V2IrC (P63/mmc), (11-20) surface, 4.2 Å film
functional: GGA-PBEsol
E_surf: 3.52 J m-2

RbSb2 (C2/m), (110) surface, 4.0 Å film
functional: GGA-PBEsol
E_surf: 0.31 J m-2

Ag6Al (R-3), (0001) surface, 11.6 Å film
functional: GGA-PBEsol
E_surf: 1.05 J m-2

GeNi3Se4 (I-42m), (100) surface plane, 8.1-Å-thick slab
functional: vdW-DF-cx
remark: doubtful: it includes the strain energy of another functional's geometry
E_surf: 0.72 J m-2

BBaF5 (Pmn2_1), (100) surface plane, 9.9-Å-thick slab
functional: PBEsol+D3
remark: doubtful: it includes the strain energy of another functional's geometry
E_surf: 0.50 J m-2

FeCo6Ni2 (Immm), (001) surface, 10.5 Å film
functional: GGA-PBEsol
E_surf: 2.85 J m-2

Cu3RuY4 (P4/mmm), (110) surface plane, 7.2-Å-thick slab
functional: r²SCAN
E_surf: 1.29 J m-2

Sc5AsSe5 (C2/m), (100) surface, 11.4 Å film
functional: HSE06
remark: doubtful: it includes the strain energy of another functional's geometry
E_surf: 1.30 J m-2